compound	symmetry	system	theory	remark	result
RuCl2⁺ → RuCl⁺ + Cl (gas phase)	-	-	ωB97M-V//ωB97X-D3(BJ)	not checked against measurements	dissociation energy at 0 K 2.34 eV
hexagonal BN	-	Ru in an interstitial position	r2SCAN+rVV10 with HSE06 band edges	a lower state may be missing; such peaks were too low in GaN	emission peak if radiative (electron capture at charge +1) 2.09 eV
unsupported 8-cation-layer (011) slab cleaved from ferroelectric o-HfO2 (Pca21)	-	polar axis c, 1×2 cell, with 3 × (OH⁻ added on the positive face and H⁺ added on the negative face) per 74 Å² cell	r2SCAN+rVV10	not checked against measurements; it may have no barrier to the lower form; only metastable	mean bond length of OH bound to 2 cations (at the polarization's negative face) 2.24 Å; mean Bader charge of OH bound to 2 cations (at the polarization's negative face) -0.70 e
amorphous indium zinc oxide with an atomic In:Zn ratio of 2:1	-	In atom (bonded to 6 O at 2.05 to 2.42 Å), defect-free, quenched sample 1	r²SCAN	such values missed their lab check, which had only other elements; a learned potential made the glass	quadrupole coupling C_Q of ¹¹⁵In -327 MHz; field-gradient asymmetry η 0.12
Ni2Si	Pnma	Si vacancy	PBEsol	the same calculation in r2SCAN missed its lab check on diffusion in compounds	effective formation energy (stoichiometric crystal at 300 °C) 1.13 eV
amorphous InGaZnO_x (In/Ga/Zn molar ratio 4/2/3)	-	O atom (bonded to 2 In and 2 Zn; 2.53 Å from the defect) at interstitial H (charge -1; as H on metal; nearest metals In at 1.8 Å, In at 2.1 Å, Zn at 2.5 Å, Ga at 2.5 Å and Zn at 3.2 Å)	r²SCAN	not checked against measurements; a learned potential made the glass; usually not the lowest form at this charge; without the cell's charged background, about 0.2 eV higher per unit of positive charge; with the core hole its sign may differ	initial-state O 1s binding-energy shift (relative to its element's mean in the defect-free film) -0.44 eV; initial-state O 1s binding-energy shift (relative to the same atom without the defect) 0.09 eV
amorphous gallium zinc oxide with an atomic Ga:Zn ratio of 5:1	-	Ga atom (bonded to 4 O; 3.22 Å from the defect) at interstitial H (charge -1; as H on metal; nearest metals Ga at 1.6 Å, Ga at 2.4 Å, Ga at 2.9 Å, Ga at 3.0 Å and Zn at 3.1 Å)	r²SCAN	not checked against measurements; a learned potential made the glass; usually not the lowest form at this charge; without the cell's charged background, about 0.2 eV higher per unit of positive charge; with the core hole its sign may differ	initial-state Ga 1s binding-energy shift (relative to its element's mean in the defect-free film) 0.30 eV; initial-state Ga 1s binding-energy shift (relative to the same atom without the defect) -0.08 eV
free-standing monolayer 1H-MoS2 with O in place of one S of the upper face	-	in a periodic sheet of 81 atoms	r2SCAN+rVV10	-	highest filled level relative to the vacuum (upper face) -6.13 eV; lowest empty level relative to the vacuum (upper face) -4.46 eV
a bilayer of α-In2Se3-type In2S3 (fourfold side up) on α-In2Se3-type In2S3 (fourfold side down) in AbBcA BcAaB stacking	-	sites lettered from the bottom, anions in capitals	rev-vdW-DF2	not checked against measurements	interlayer shear mode of rigid layers 16.4 cm-1; interlayer breathing mode of rigid layers 24.4 cm-1
β-ZrF4(100) surface	-	reaction Zr* + F* + H2(g) → ZrH* + HF(g) at a top Zr atom (originally bonded to 6 F), 1.54 nm² cell	rev-vdW-DF2//r2SCAN+rVV10	not checked against measurements	reaction energy of the ligand's uptake 2.21 eV
Si-H oxidation of SiH2F-H by H2O2(aq)	-	3 further explicit waters, etchant at 1 mol/L, an alternative to the lowest path found, multistep oxidation	r2SCAN-D4/SMD//B3LYP-D4	this method missed its lab check; rough, as a constrained structure stands in for a saddle	Gibbs energy barrier at 25 °C (largest rise from the reactants or any minimum reached first) 60.4 kJ/mol
La2Zn5Sn	Cmcm	r2SCAN structure, axes a < c < b	r2SCAN + spin-orbit coupling + Boltzmann transport with a constant mean free path	the same calculation in r2SCAN missed its lab check; the mean Hall coefficient's sign depends on the scattering that is assumed; so anisotropic that a polycrystal's value can lie far from the mean	ordinary weak-field Hall coefficient at 295 K (negative if electron-like) (field along a) -4.82 ×10⁻¹⁰ m³/C; ordinary weak-field Hall coefficient at 295 K (negative if electron-like) (field along b) 3.30 ×10⁻¹⁰ m³/C; ordinary weak-field Hall coefficient at 295 K (negative if electron-like) (field along c) 0.959 ×10⁻¹⁰ m³/C; ordinary weak-field Hall coefficient at 295 K (negative if electron-like) (averaged over directions) -0.188 ×10⁻¹⁰ m³/C
antipolar orthorhombic (Pbca) ZrO2 with Al on 3.12% of the cation sites and Ta on 3.12% of the cation sites	-	stress-free, one quasi-random Zr30AlTaO64 cell	r2SCAN+rVV10	-	effective coordination number of O 3.4; mean bond length of O 2.135 Å
a 2-atom Bi cluster on Si(100)-(2×1), with one H on each dimer atom	-	lowest form found, unreacted with the surface	r2SCAN+rVV10	this method missed its lab check; rests on an intact structure that is metastable against reacting with the surface	binding energy per atom against isolated adatoms (positive if bound) 1.01 eV; energy to detach one atom as an isolated adatom 2.03 eV
amorphous InGaZnO4 cooled from the melt at 3 K/ps	-	Ga atom (bonded to 4 O; 3.25 Å from the defect) at an O vacancy holding one H (charge +1; as H on metal; the missing O was bonded to 1 In and 2 Ga; nearest metals Ga at 1.5 Å, Ga at 2.0 Å, In at 2.5 Å, In at 3.2 Å and Ga at 3.6 Å)	HSE06 on r2SCAN geometries	such values missed their lab check; a learned potential made the glass; includes a lasting rearrangement of the glass; the sign means little, as η is near 1	quadrupole coupling C_Q of ⁷¹Ga 22.3 MHz
Mn + Tc system (two neutral atoms in free space)	-	lowest electronic state found, head-on collision, by centre-of-mass energy	scalar-relativistic r2SCAN	not checked against measurements; r2SCAN's free Tc atom has a configuration that isn't the lowest in CCSD(T)	distance of closest approach (at 1 eV) 1.609 Å; distance of closest approach (at 3 eV) 1.515 Å; distance of closest approach (at 10 eV) 1.374 Å; distance of closest approach (at 30 eV) 1.209 Å; distance of closest approach (at 100 eV) 0.995 Å